## In2GaN3 (space group #36)
PET-MAD-S 1.6 (machine-learned potential) results
lattice thermal conductivity at 300 K, averaged over x, y and z: 51.50 W/m-K
average lattice thermal conductivity of the isotopically pure crystal at 300 K: 52.78 W/m-K

## ordered InSb0.5P0.5 (space group #115)
PET-OMAD-S (machine-learned potential) results
lattice thermal conductivity at 300 K, averaged over x, y and z: 11.72 W/m-K
300 K lattice thermal conductivity (LTC) transverse to the c axis: 12.76 W/m-K
κ_L,c(300 K): 9.642 W/m-K
average lattice thermal conductivity of the isotopically pure crystal at 300 K: 11.76 W/m-K

## ordered Mg0.5Zn0.5O (space group #160), -1% (0001) biaxial strain
PET-MAD-S 1.6 (machine-learned potential) results
lattice thermal conductivity at 300 K, averaged over x, y and z: 45.21 W/m-K
300 K lattice thermal conductivity (LTC) transverse to the c axis: 51.03 W/m-K
κ_L,c(300 K): 33.58 W/m-K
average lattice thermal conductivity of the isotopically pure crystal at 300 K: 49.48 W/m-K

## ordered In0.75Al0.25As (space group #38)
PET-OMat-S+D3(BJ) (machine-learned potential) results
lattice thermal conductivity at 300 K, averaged over x, y and z: 12.98 W/m-K
average lattice thermal conductivity of the isotopically pure crystal at 300 K: 12.99 W/m-K

## ordered Ga0.5Al0.5P (space group #115), uniaxial strain ε = +3% along [100]
PET-OMat-S (machine-learned potential) results
lattice thermal conductivity at 300 K, averaged over x, y and z: 42.20 W/m-K
300 K lattice thermal conductivity (LTC) transverse to the c axis: 47.08 W/m-K
κ_L,c(300 K): 32.44 W/m-K
average lattice thermal conductivity of the isotopically pure crystal at 300 K: 43.31 W/m-K

## CuAu-I Ga0.5Al0.5As, at a pressure of 2 GPa
PET-MAD-S 1.6 (machine-learned potential) results
lattice thermal conductivity at 300 K, averaged over x, y and z: 42.24 W/m-K
300 K lattice thermal conductivity (LTC) transverse to the c axis: 43.32 W/m-K
κ_L,c(300 K): 40.07 W/m-K
average lattice thermal conductivity of the isotopically pure crystal at 300 K: 42.96 W/m-K
measured: Ga0.5Al0.5As (alloy, F-43m) at ambient pressure: thermal conductivity = 11 W/(m K) (alloy)

## ordered GaP0.5As0.5 (space group #31)
PET-OMAD-S (machine-learned potential) results
lattice thermal conductivity at 300 K, averaged over x, y and z: 27.60 W/m-K
average lattice thermal conductivity of the isotopically pure crystal at 300 K: 28.12 W/m-K
measured: GaP0.5As0.5 (alloy, F-43m): thermal conductivity = 0.14 W/(cm K) (polycrystal, 273 K, Te-, Se- or Si-doped, n = 2-4e18 cm-3)

## CaO2 (calcium peroxide) (space group #15), -3% (001) biaxial strain
PET-OMat-S (machine-learned potential) results
lattice thermal conductivity at 300 K, averaged over x, y and z: 11.47 W/m-K
average lattice thermal conductivity of the isotopically pure crystal at 300 K: 11.62 W/m-K

## spinel cadmium gallate
PET-OMAD-S (machine-learned potential) results
lattice thermal conductivity at 300 K, averaged over x, y and z: 10.47 W/m-K
average lattice thermal conductivity of the isotopically pure crystal at 300 K: 10.60 W/m-K

## CaF2 (calcium fluoride) (space group #225)
PET-OMAD-S (machine-learned potential) results
lattice thermal conductivity at 300 K, averaged over x, y and z: 8.867 W/m-K
average lattice thermal conductivity of the isotopically pure crystal at 300 K: 8.912 W/m-K
measured: thermal conductivity = 9.7 W/(m K)

## Sc2InN3 (space group #164), uniaxial strain ε = +1% along [0001]
PET-OMat-S (machine-learned potential) results
lattice thermal conductivity at 300 K, averaged over x, y and z: 9.271 W/m-K
300 K lattice thermal conductivity (LTC) transverse to the c axis: 10.48 W/m-K
κ_L,c(300 K): 6.849 W/m-K
average lattice thermal conductivity of the isotopically pure crystal at 300 K: 9.277 W/m-K

## MgZn4O5 (space group I4/mmm)
r2SCAN results
lattice thermal conductivity at 300 K, averaged over x, y and z: 11.01 W/m-K
300 K lattice thermal conductivity (LTC) transverse to the c axis: 11.57 W/m-K
average lattice thermal conductivity of the isotopically pure crystal at 300 K: 11.14 W/m-K

## K2Li2SSe (space group #99)
r2SCAN results
lattice thermal conductivity at 300 K, averaged over x, y and z: 2.701 W/m-K
300 K lattice thermal conductivity (LTC) transverse to the c axis: 3.269 W/m-K
κ_L,c(300 K): 1.566 W/m-K
average lattice thermal conductivity of the isotopically pure crystal at 300 K: 2.748 W/m-K

## macedonite (lead titanate), +2% (110) biaxial strain
r2SCAN results
remark: doubtful
lattice thermal conductivity at 300 K, averaged over x, y and z: 4.785 W/m-K
average lattice thermal conductivity of the isotopically pure crystal at 300 K: 4.797 W/m-K
measured: unstrained PbTiO3 (P4mm): thermal conductivity = 2 W/(m K) (single crystal)

## Mg2SiO4 (magnesium orthosilicate) (space group #164)
r2SCAN results
lattice thermal conductivity at 300 K, averaged over x, y and z: 9.498 W/m-K
300 K lattice thermal conductivity (LTC) transverse to the c axis: 6.561 W/m-K
κ_L,c(300 K): 15.37 W/m-K
average lattice thermal conductivity of the isotopically pure crystal at 300 K: 9.690 W/m-K
measured: Mg2SiO4 (forsterite, Pnma): thermal conductivity = 5.15 W/(m K) (295 K), thermal conductivity = 3.3 W/(m K) (ceramic)

## wurtzite BeO (space group P63mc)
PET-OMat-S (machine-learned potential) results
lattice thermal conductivity at 300 K, averaged over x, y and z: 297.5 W/m-K
300 K lattice thermal conductivity (LTC) transverse to the c axis: 298.0 W/m-K
κ_L,c(300 K): 296.4 W/m-K
average lattice thermal conductivity of the isotopically pure crystal at 300 K: 303.3 W/m-K
measured: thermal conductivity = 209 W/(m K) (311 K), thermal conductivity = 370 W/(m K) (bromellite, in the basal plane), thermal conductivity = 270 W/(m K) (substrate ceramic)